Computed values

Within r2SCAN+U, KMnPO3F3 (No. 14) is found to have a constant-volume specific heat capacity at 298 K of 0.721 J g⁻¹ K⁻¹.
Within r2SCAN, ScAlO3 (scandium aluminate) (No. 148) is found to have a constant-volume specific heat capacity at 298 K of 0.734 J g⁻¹ K⁻¹.
Within r2SCAN, BaSn2O3 (Cmcm) is found to have a constant-volume specific heat capacity at 298 K of 0.306 J g⁻¹ K⁻¹.
Within r2SCAN+rVV10, CaMg2Sb2 (No. 164) is found to have a constant-volume specific heat capacity at 298 K of 0.355 J g⁻¹ K⁻¹.
Within r2SCAN+U, BaNi(SO4)2 (No. 12) is found to have a constant-volume specific heat capacity at 298 K of 0.509 J g⁻¹ K⁻¹.
Within r2SCAN+rVV10, CdGa4Sb4S (No. 160) is found to have a constant-volume specific heat capacity at 298 K of 0.259 J g⁻¹ K⁻¹.
AgCd2GaSe4 (No. 121) was studied in r2SCAN+rVV10, where its constant-volume specific heat capacity at 298 K equals 0.266 J g⁻¹ K⁻¹.
Lu2Ge2O7 (P41212) was studied in r2SCAN, where its constant-volume specific heat capacity at 298 K equals 0.337 J g⁻¹ K⁻¹.
Within r2SCAN+U, FrNiCoF6 (No. 74) is found to have a constant-volume specific heat capacity at 298 K of 0.425 J g⁻¹ K⁻¹.
Within r2SCAN, Ti3SnO8 (No. 3) is found to have a constant-volume specific heat capacity at 298 K of 0.564 J g⁻¹ K⁻¹.
Within r2SCAN, Ga4SnS7 (No. 7) is found to have a constant-volume specific heat capacity at 298 K of 0.430 J g⁻¹ K⁻¹.
Bi2OS2 (No. 12) was studied in r2SCAN+rVV10, where its constant-volume specific heat capacity at 298 K equals 0.226 J g⁻¹ K⁻¹.
Within r2SCAN, NaInSe2 (R-3m) is found to have a constant-volume specific heat capacity at 298 K of 0.326 J g⁻¹ K⁻¹.
BaB5O7F3 (No. 36) was studied in r2SCAN, where its constant-volume specific heat capacity at 298 K equals 0.616 J g⁻¹ K⁻¹.
Within r2SCAN+rVV10, MnGa2Te3S (No. 1) is found to have a constant-volume specific heat capacity at 298 K of 0.271 J g⁻¹ K⁻¹.
Within r2SCAN+U, CaCoTeO6 (No. 5) is found to have a constant-volume specific heat capacity at 298 K of 0.498 J g⁻¹ K⁻¹.